First-principles data

LAK on r2SCAN geometries run on InGaZnO4 (amorphous), In atom (bonded to 5 O; 3.93 Å from the defect) at interstitial H (charge -1; as a hydroxyl; nearest metals Ga at 2.4 Å, Zn at 2.7 Å, In at 2.7 Å, Ga at 2.9 Å and Ga at 3.0 Å) (remark: such values missed their lab check, which had only other elements; a learned potential made the glass; metals trap two of the electrons, and in HSE06 such forms are almost never as stable as charge +1; includes a lasting rearrangement of the glass) finished: quadrupole coupling C_Q of ¹¹⁵In = 108 MHz